DFT results

We ran DFT-PBEsol on CuPt-ordered GaInAs2(11-20) surface (R3m, No. 160) (t_film = 4.2 Å) and found that its specific surface energy is 0.5 J/m2.

When TiHfSr2O6 (Fm-3m, No. 225) is calculated with SevenNet-0 (machine-learned potential) (remark: doubtful: the cell and its end members may not have kept one structure), the energy of mixing ΔE_mix (reference states: SrTiO3 and SrHfO3, both in space group Pm-3m) is 3.517 meV/atom.

We ran DFT-PBE on Sn2GeSe6 (P-31m, No. 162) (remark: doubtful: it includes the strain energy of another functional's geometry) and found that its E_f is -0.2 eV/atom.

When Si3Ge5 (P-43m, No. 215) is calculated with PET-OMat-S (machine-learned potential), the highest Γ-point phonon frequency of the simulation cell is 391.4 cm^-1 and the enthalpy of mixing ΔH_mix with respect to pure Fd-3m silicon and Fd-3m germanium is 22.04 meV/atom.

We ran DFT-r2SCAN on NiPdCoSi6(100) surface (Imm2, No. 44) (t_film = 7.7 Å) and found that its specific surface energy is 1.3 J/m2.

When GaInSb2 (P3m1, No. 156) is calculated with DFT-r2SCAN, the mean atomic volume is 32 A^3/atom.

When a vanadium atom occupying a Ta lattice site in Al9NbTa2 (Fmmm, No. 69) (site fraction 1/6) is calculated with DFT-PBE, the near-Fermi-level density of states (DOS, window half-width ≈ 0.4 eV) is 0.195 states/eV per atom.

We ran r2SCAN+rVV10 on Janus SnSSe and found that its electron effective mass m* is 0.37 m₀.

When a neutral V_N center (site 1 of 4) in SnGeSiN4 (Cc, No. 9) (calculated in a cell of 28 atoms) is calculated with DFT-PBEsol, the avg. 1NN radial relaxation around the defect (+ outward, − inward) is -0.072 Å and the maximum change in position of a host atom is 0.410 Å.

When AgCu3Br4 (P-43m, No. 215) is calculated with AM05, the polycrystalline longitudinal sound velocity is 3.046 km/s, the aggregate shear-wave velocity VS is 0.959 km/s and the Debye temperature derived from elastic moduli is 112.1 K.

We ran PBE+D3(BJ) on a sheet of tolbachite (CuCl2) (C2/m) (1 layer) and found that its conduction band minimum below the vacuum level is 6.3 eV.

We ran DFT-PBEsol on a neutral H interstitial in CaF2 (I4/mmm) (under +1.5% of biaxial strain in the (001) plane, 24-atom cell) and found that its theoretical maximum bandgap in the neighbourhood of the Fermi energy is 2.882 eV and its theoretical energy gap between occupied and unoccupied states is 2.882 eV. When undoped CaF2 (Fm-3m) is measured, the band gap is 11.8 eV (indirect).